{"formula": "Mg₅CdO₆", "sg": "Cmmm", "case": "at p = 5 GPa", "xc": "DFT (PBEsol)", "harmonic average of the effective mass of holes over crystal directions [m_e]": 0.623}
{"formula": "Zn3InGaO6", "sg": "R3m", "case": "+3% uniaxial strain along [0001]", "xc": "DFT (PBE)", "remark": "doubtful: the differences between the cells may be largely numerical noise or rounding", "harmonic average of the effective mass of holes over crystal directions [m_e]": 0.874}
{"formula": "B1 lithium chloride", "case": "at p = 1.5 GPa", "xc": "r2SCAN meta-GGA", "remark": "doubtful", "harmonic average of the effective mass of holes over crystal directions [m_e]": 1.136}
{"formula": "Tl2ZnTiS4", "sg": "C2/m", "case": "+1.5% shear strain between [100] and [010]", "xc": "DFT (PBE)", "harmonic average of the effective mass of holes over crystal directions [m_e]": 0.558, "elastic strain energy [meV/atom]": 0.332, "τ [GPa]": 0.330}
{"formula": "Ge₉Si₅", "sg": "R3m", "xc": "DFT (PBE)", "harmonic average of the effective mass of holes over crystal directions [m_e]": 0.093}
{"formula": "Sn₂SeTe", "case": "freestanding sheet, +1% in-plane biaxial strain", "xc": "DFT (PBE)", "remark": "doubtful: the k-points may have missed a band edge, or a crossing of bands", "harmonic average of the effective mass of holes over crystal directions [m_e]": 0.094}
{"formula": "LiBiGe₂O₆", "sg": "P4/mmm", "xc": "r2SCAN meta-GGA", "remark": "doubtful", "harmonic average of the effective mass of holes over crystal directions [m_e]": 1.347}
{"formula": "cubic potassium antimonide", "sg": "Fm3̄m", "case": "at p = 3 GPa", "xc": "DFT-LDA", "harmonic average of the effective mass of holes over crystal directions [m_e]": 0.789}